DFT results

Titanium at the vanadium position in orthorhombic MnVO$_{4}$ (No. 65) (doped with 25% titanium) was studied in HSE06, where its cell spin magnetic moment equals 15 μB and its maximum spin magnetic moment on a single atom equals 2.652 μB.

Within GGA-PBEsol, zinc at the copper position in orthorhombic CsCuO$_{2}$ (No. 63) (doped with 12.5% zinc) is found to have a cell spin magnetic moment of 1 μB and a maximum spin magnetic moment on a single atom of 0.196 μB.

Within GGA-PBE, a neutral missing hydrogen atom in rhombohedral LiF$_{2}$H (No. 166) (32-atom supercell, -2% in-plane biaxial strain, (0001)-oriented in the ordered crystal's frame) is found to have a cell spin magnetic moment of 1 μB and a maximum spin magnetic moment on a single atom of 0.432 μB.

Within GGA-PBE, a neutral missing sulfur atom (site 5 of 5) in trigonal HgZn$_{5}$S$_{5}$Te (No. 156) (36 atoms/cell) (remark: doubtful) is found to have a cell spin magnetic moment of 0.125 μB and a maximum spin magnetic moment on a single atom of 0.010 μB.

Niobium at the zirconium position in tetragonal BaSrHfZrO$_{6}$ (No. 82) (sublattice concentration 1/4) was studied in GGA-PBE (remark: doubtful: the moment doesn't fit the electron count, so bands are partly filled on this k-mesh), where its cell spin magnetic moment equals 0.629 μB and its maximum spin magnetic moment on a single atom equals 0.344 μB.

A neutral Al vacancy (site 4 of 6) in Al6As5Sb (P3m1) (36-atom cell) was studied in GGA-PBE, where its cell spin magnetic moment equals 0.956 μB and its maximum spin magnetic moment on a single atom equals 0.071 μB.

Within LDA, bismuth at the hafnium position in cubic HfSiO$_{4}$ (No. 216) (sublattice concentration 1/4) is found to have a cell spin magnetic moment of 1 μB and a maximum spin magnetic moment on a single atom of 0.140 μB.

Within GGA-PBEsol, zinc at the boron position in calcite-type AlBO$_{3}$ (sublattice concentration 1/8) is found to have a cell spin magnetic moment of 1 μB and a maximum spin magnetic moment on a single atom of 0.168 μB.

Within GGA-PBE, a neutral missing calcium atom in tetragonal CaSc$_{2}$CO$_{2}$ (No. 139) (30 atoms/cell) (remark: doubtful) is found to have a cell spin magnetic moment of 0.222 μB and a maximum spin magnetic moment on a single atom of 0.034 μB.

Zn substituting for Au in AuCrO2 (R-3m) (25% Zn) was studied in GGA-PBE (remark: doubtful: the moment doesn't fit the electron count, so bands are partly filled on this k-mesh), where its cell spin magnetic moment equals 11.29 μB and its maximum spin magnetic moment on a single atom equals 2.785 μB.

A neutral Cs-site vacancy (V_Cs) in cubic PtCs2Cl6 (Fm-3m, No. 225) (36-atom supercell) was studied in GGA-PBE, where its cell spin magnetic moment equals 0.999 μB and its maximum spin magnetic moment on a single atom equals 0.091 μB.

Germanium at the gallium position (site 4 of 4) in trigonal InGa$_{2}$N$_{3}$ (No. 156) (doped with 25% germanium) was studied in GGA-PBEsol (remark: doubtful), where its cell spin magnetic moment equals 0.103 μB and its maximum spin magnetic moment on a single atom equals 0.019 μB.

Within GGA-PBEsol, a neutral missing indium atom (site 1 of 3) in trigonal InGaN$_{2}$ (No. 156) (36 atoms/cell) is found to have a cell spin magnetic moment of 3 μB and a maximum spin magnetic moment on a single atom of 0.513 μB.

Arsenic at the oxygen position (5-fold site) in tetragonal BaSrTi$_{2}$O$_{6}$ (No. 107) (doped with 4.17% arsenic) was studied in GGA-PBE, where its cell spin magnetic moment equals 1 μB and its maximum spin magnetic moment on a single atom equals 0.323 μB.

Within vdW-DF-C09, a neutral missing nitrogen atom in rhombohedral Al$_{2}$NP (No. 160) (28 atoms/cell) (remark: doubtful: the moment doesn't fit the electron count, so bands are partly filled on this k-mesh) is found to have a cell spin magnetic moment of 0.778 μB and a maximum spin magnetic moment on a single atom of 0.107 μB.

A neutral missing gallium atom (site 1 of 2) in monoclinic GaAl$_{2}$N$_{3}$ (No. 8) (36 atoms/cell) was studied in GGA-PBE, where its cell spin magnetic moment equals 3.001 μB and its maximum spin magnetic moment on a single atom equals 0.436 μB.

Silicon at the antimony position in trigonal In$_{2}$AlAs$_{2}$Sb (No. 156) (-1.6% biaxial strain in the (0001) plane (indexed on the ordered cell), 1 in 4) was studied in GGA-PBEsol (remark: doubtful), where its cell spin magnetic moment equals 0.001 μB and its maximum spin magnetic moment on a single atom equals 0.000 μB.

Within GGA-PBE, a neutral missing iodine atom (site 2 of 4) in monoclinic Cs$_{3}$La$_{3}$Si$_{2}$I$_{4}$ (No. 9) (24 atoms/cell) is found to have a cell spin magnetic moment of 1 μB and a maximum spin magnetic moment on a single atom of 0.087 μB.

Phosphorus at the sulfur position in rock-salt MgS (sublattice concentration 1/27) was studied in MS2, where its cell spin magnetic moment equals 1 μB and its maximum spin magnetic moment on a single atom equals 0.256 μB.

A neutral missing titanium atom in hexagonal TiO$_{2}$ (No. 181) (27 atoms/cell) was studied in GGA-PBEsol, where its cell spin magnetic moment equals 1.997 μB and its maximum spin magnetic moment on a single atom equals 0.374 μB.

Carbon at the nitrogen position (site 6 of 8) in triclinic Zn$_{4}$Si$_{3}$GeN$_{8}$ (No. 1) (sublattice concentration 1/16) was studied in r²SCAN, where its cell spin magnetic moment equals 0.997 μB and its maximum spin magnetic moment on a single atom equals 0.322 μB.

A neutral native carbon interstitial in orthorhombic SiC (No. 44) (32-atom supercell at -3% (110) epitaxial strain) was studied in GGA-PBEsol (remark: doubtful: the moment doesn't fit the electron count, so bands are partly filled on this k-mesh), where its cell spin magnetic moment equals 1.468 μB and its maximum spin magnetic moment on a single atom equals 0.238 μB.

Within GGA-PBE, tin at the indium position in rhombohedral YInAlGaO$_{6}$ (No. 146) (sublattice concentration 1/4) (remark: doubtful) is found to have a cell spin magnetic moment of 0.926 μB.

Iodine at the selenium position (site 2 of 2) in epsilon-InSe (sublattice concentration 1/16) was studied in LDA (remark: doubtful: the moment doesn't fit the electron count, so bands are partly filled on this k-mesh), where its cell spin magnetic moment equals 0.555 μB and its maximum spin magnetic moment on a single atom equals 0.080 μB.

Within GGA-PBE, niobium at the zirconium position in t-ZrO$_{2}$ (sublattice concentration 1/8) is found to have a cell spin magnetic moment of 1 μB and a maximum spin magnetic moment on a single atom of 0.737 μB.

Within revPBE+D3(BJ), oxygen at the fluorine position (4-fold site) in orthorhombic MgCdF$_{4}$ (No. 65) (biaxial ε$_{∥}$ = +1.5% on (010) ≡ {110}_tet, 25% O) is found to have a cell spin magnetic moment of 1 μB and a maximum spin magnetic moment on a single atom of 0.899 μB.

Within r²SCAN, the neutral hydrogen interstitial in tetragonal PbGeC$_{2}$ (No. 115) (32 atoms/cell) is found to have a cell spin magnetic moment of 0.926 μB and a maximum spin magnetic moment on a single atom of 0.232 μB.

Within r²SCAN, zinc at the lithium position in tetragonal LiMnAs (No. 129) (sublattice concentration 1/8) is found to have a cell spin magnetic moment of 0.000 μB and a maximum spin magnetic moment on a single atom of 3.763 μB.

Within r2SCAN+rVV10, tungsten at the vanadium position in cubic VFeBi (No. 216) (sublattice concentration 1/8) (remark: doubtful) is found to have a cell spin magnetic moment of 1 μB and a maximum spin magnetic moment on a single atom of 2.353 μB.

Phosphorus at the selenium position in trigonal HfSn$_{2}$S$_{5}$Se (No. 156) (sublattice concentration 1/4) was studied in r2SCAN+D3(BJ) (remark: doubtful: the moment doesn't fit the electron count, so bands are partly filled on this k-mesh), where its cell spin magnetic moment equals 0.778 μB and its maximum spin magnetic moment on a single atom equals 0.240 μB.

Within HSE06, a neutral missing lithium atom in monoclinic Li$_{4}$PH (No. 15) (24 atoms/cell) (remark: doubtful) is found to have a cell spin magnetic moment of 0.000 μB and a maximum spin magnetic moment on a single atom of 0.000 μB.

A neutral Al vacancy (site 1 of 3) in Al3GaO6 (Cm) (30-atom cell) was studied in GGA-PBE, where its cell spin magnetic moment equals 3 μB and its maximum spin magnetic moment on a single atom equals 0.477 μB.